IGZO (InGaZnO4) (P2/m), oxygen–hydrogen defect pair (O_{i}–H_{i}), ordered cations, spin moment of 1 μB in the 0 charge state and 0 μB in the -1 charge state by r²SCAN + one-dimensional multiphonon theory with HSE06 coupling (remark: one charge is never the lowest (negative U); such values missed their lab check badly, and real capture can be far faster) => σ_n(T = 300 K) for direct multiphonon capture of an electron at a defect of charge 0 3.8e-15 cm²
polar orthorhombic (Pca21) HfO2 with Zr on 75% of the cation sites, stress-free, one quasi-random Zr24Hf8O64 cell by HSE06 => unit-cell edge length a 5.262 angstrom, unit-cell edge b 5.051 angstrom, unit-cell parameter c 5.078 angstrom
decomposition of adsorbed SiCl2N(C(CH3)(NCH3))(CH3) to adsorbed SiClN(C(CH3)(NCH3))(CH3) and an adsorbed chlorine atom on the silicon-terminated (111) surface of NiSi2 by harmonic transition-state theory on r²SCAN+rVV10//rev-vdW-DF2 (remark: the same calculation in rev-vdW-DF2 missed its lab check on barriers) => decadic logarithm of the forward rate coefficient in s⁻¹ at 200 °C 8.8, decadic logarithm of the forward rate coefficient in s⁻¹ at 300 °C 9.5, decadic logarithm of the forward rate coefficient in s⁻¹ at 400 °C 9.9, log10(k_rev/s⁻¹) at 300 °C, per site at unit coverages 6.3
Si(110), with one H on each top Si atom, etch step (*Si)SiF3 + HF(g) + NH3(g) → *SiH + NH3(g) + SiF4(g) (HF breaking the last Si-Si back bond, with NH3 as the proton's relay; once the site has reacted with 2 HF), 1.25 nm² cell by rev-vdW-DF2//r²SCAN+rVV10 (remark: not checked against measurements) => energy of co-adsorption of both molecules prior to reaction (exothermic negative) -0.92 eV
adsorbed Au cluster of size n = 6 on Cu(100), energetically best arrangement flat on the substrate by r²SCAN+rVV10 => shortest Au-Au distance in the cluster 2.79 angstrom, shortest distance to a surface Cu atom 2.50 angstrom, Bader net charge on the supported cluster (positive = electron-deficient) -1.73 e, net Hirshfeld spin moment of the cluster 0.0 Bohr magnetons, cluster adhesion energy referenced to the unrelaxed gas-phase cluster in its supported shape (positive means bound) 13.99 eV
amorphous In-Zn-O with In:Zn = 1:2, Zn atom (bonded to 4 O; to 5 O without the defect; 2.33 Å from the defect) at interstitial H (charge -1; as H on metal; nearest metals Zn at 1.6 Å, Zn at 1.8 Å, Zn at 2.3 Å, Zn at 3.1 Å and In at 3.3 Å) by LAK on r²SCAN geometries (remark: such values missed their lab check; a learned potential made the glass; usually not the lowest form at this charge; includes a lasting rearrangement of the glass) => ⁶⁷Zn C_Q 18.2 MHz
gaseous BFCl2⁻, doublet, anion of: dichlorofluoroborane by ωB97X-D3(BJ) => ZPVE 0.198 eV
Hf(NMe2)4 adsorbed on hydroxylated monoclinic HfO2(-111), with 2.3 terminal OH and 2.3 bridging OH per nm², coverage 0.76 per nm², reacted: split into HfC6H18N3 (on Hf and O) and C2H7N (with H from the surface, unbound), 1 Hf-N bond opened by HSE06-D3//r²SCAN+rVV10 (remark: not checked against measurements; other products may be lower) => reaction energy for chemisorption from the gas, with reaction at the surface (negative = exothermic) -4.24 eV
SiHCl3* → SiCl3* + H* on O-precovered Co/Si-terminated CoSi(100) (7.7 O/nm²), lateral cell area: 1.17 nm² by rev-vdW-DF2 (remark: this method missed its lab check on clean surfaces' barriers; the layer has a lower arrangement that the search missed; the surface itself rearranges; counts from the reactant's rearranged layer; the barrier may be too low, as DFT didn't follow the whole path) => transition-state energy referenced to the vapour-phase reactant -0.59 eV
molybdenum disilicide (MoSi2) (I4/mmm), zirconium substituting for silicon (Zr_{Si}) by LAK + defect scattering theory (remark: not checked against measurements; only the initial slope, as a whole at.% may add far less) => orientationally averaged specific residual resistivity (dilute limit) 18.2 μΩ cm per at.%
amorphous Ru80Si20, melt-quenched by PBEsol (remark: a learned potential made the glass) => typical nearest-neighbour Si–Si separation 3.37 angstrom, typical separation between each Si atom and its closest Ru atom 2.36 angstrom, typical nearest-neighbour Ru–Ru separation 2.53 angstrom
amorphous Ga2O3 (a-Ga2O3), Ga atom (neighbours O at 1.83, 1.88 and 1.88 Å; H at 1.52 Å; nearest metal Ga at 3.03 Å; 1.52 Å from the defect) at interstitial H (charge -1; as H on metal; nearest metals Ga at 1.5 Å, Ga at 2.9 Å, Ga at 2.9 Å, Ga at 3.0 Å and Ga at 3.0 Å) by r²SCAN (remark: not checked against measurements; a learned potential made the glass; usually not the lowest form at this charge; includes a lasting rearrangement of the glass; without the cell's charged background, about 0.2 eV higher per unit of positive charge; with the core hole its sign may differ) => Ga 1s binding energy shift in the initial-state approximation, relative to the Ga mean in the pristine film -0.23 eV, defect-induced initial-state shift in the Ga 1s binding energy of the same atom -0.34 eV
scandium aluminum nitride ScAl7N8 (Cm), beryllium substituting for aluminum (Be_{Al}), chemically ordered alloy, 2a site, 4 N neighbors, mean bond length 1.91 Å by r²SCAN => Q_Bader(Be), q = +1 1.71 e, Q_Bader(Be), q = -1 1.73 e
amorphous SiO2 with 4.1 OH per nm², reaction O-H* + RuCpEt(CO)2 → O-RuEt(CO)2* + CpH (RuCpEt(CO)2 = dicarbonyl(cyclopentadienyl)(ethyl)ruthenium) at a full inhibitor layer of (dimethylamino)trimethylsilane (bound by SiMe3(NMe2) + H* → SiC3H9* + C2H7N; 2.8 per nm²), 1.45 nm² cell by rev-vdW-DF2//r²SCAN+rVV10 (remark: not checked against measurements; one patch of a glass that a learned potential made; the separated products may be too high; the slab has a lower form) => reaction energy including product desorption, relative to the separated reactants 2.73 eV
the reaction RhO(CH2CHCH2)* → Rh(CH2CHCH2)* + O* on Rh(211) by RPBE//rev-vdW-DF2 (remark: this method puts whole depositions too far uphill) => reaction energy E_rxn, non-interacting separate adsorbates -0.34 eV
O interstitial in amorphous In-Ga-Zn-O (In:Ga:Zn = 2:3:1), at a site where it rests at charge 0 as a peroxide ion, with O bonded to Ga at 1.95 Å, In at 2.11 Å, and O bonded to Ga at 2.09 Å, In at 2.17 Å, In at 2.27 Å, Fermi level at the conduction band minimum, against ½O2 by DD-PBE0 (remark: a learned potential made the glass; not checked against measurements, and a related check on crystals missed; one site in one model) => formation energy of the defect in the 0 charge state 0.92 eV, formation energy of the defect in the -2 charge state -2.30 eV
rhombohedral germanium telluride, silver substituting for germanium (Ag_{Ge}) by DD-RSH-CAM => nearest-neighbor Ag-Te distance (charge state -1) 2.88 angstrom, Ag off-site displacement, q = -1 0.08 angstrom
bare Mo(110), GaCl3 adsorbed on a full inhibitor layer of butanethiol (bound by BuSH → C4H9S* + ½ H2; 5.9 per nm²), less one molecule per cell,, 1.54 nm² cell by optB88-vdW//r²SCAN+rVV10 (remark: not checked against measurements) => adsorption energy of the intact molecule, negative when bound -0.54 eV
bixbyite In2O3 (Ia-3), Os on In's site, in its lowest form at each charge by r²SCAN (remark: the supercell may bias an open shell's anisotropy; not checked against measurements) => dE_f/dε_∥ ((001) biaxial strain, tension positive, charge state +2, E_F = E_VBM) 30 meV/%, strain derivative of the defect formation energy for uniaxial stress along [110] (tensile strain positive), charge state +2, E_F at the VBM, minimum over defect orientations -3 meV/%, maximum strain derivative of the defect formation energy over orientations, uniaxial tension along [110], charge state +2, Fermi level at the VBM 23 meV/%
beta-silicon nitride, magnesium substituting for silicon (Mg_{Si}), overall spin moment 1 μB when the defect charge is -1, 0 μB when it is -2 by r²SCAN (remark: this method missed its lab check) => E(−/2−) - E_VBM 0.90 eV, E_CBM - E(−/2−) 4.09 eV
isolated system of one neutral argon atom and one neutral vanadium atom, lowest state identified, atoms colliding head-on, vs. initial relative kinetic energy by scalar-relativistic r²SCAN (remark: not checked against measurements; r2SCAN's free V atom has a configuration that isn't the lowest in CCSD(T)) => r_min(E = 1 eV) 2.067 angstrom, r_min(E = 3 eV) 1.825 angstrom, r_min(E = 10 eV) 1.540 angstrom, r_min(E = 30 eV) 1.256 angstrom, r_min(E = 100 eV) 0.939 angstrom, r_min(E = 300 eV) 0.710 angstrom
perovskite (SrTiO3)_8 cell with La occupying 1 and Na occupying 1 of the Sr positions, stress-free C2 cell, most stable ordering found, pseudocubic frame with a ≤ b ≤ c by r²SCAN+rVV10 (remark: not checked against measurements; functionals disagree on whether it's polar; omits the quantum motion that keeps real SrTiO3 non-polar; includes local shifts around the defects) => average Ti polar off-centering along a 0.029 angstrom, average polar displacement of Ti along b 0.029 angstrom, mean Ti polar displacement along the c axis 0.000 angstrom
clean Au(111), ordered monolayer of the thiol C6HF5S (R-SH → RS* + ½ H2, R = pentafluorophenyl), coverage 3.92 molecules nm⁻², 2 per surface cell by BEEF-vdW on rev-vdW-DF2 geometries (remark: not checked against measurements; without the herringbone reconstruction) => Φ_bare 5.39 eV
an interstitial O2 molecule in amorphous In-Ga-Zn oxide (In:Ga:Zn = 2:1:2), at a site beside a void where it rests at charge 0 as a triplet O2 molecule, with O bonded to no metal, and O bonded to Zn at 2.32 Å, Fermi level at the conduction band minimum, against O2 gas by HSE06 (remark: a learned potential made the glass; not checked against measurements, and a related check on crystals missed; without dispersion; one site in one model; includes a lasting rearrangement of the glass) => formation energy of the defect in the -1 charge state 0.74 eV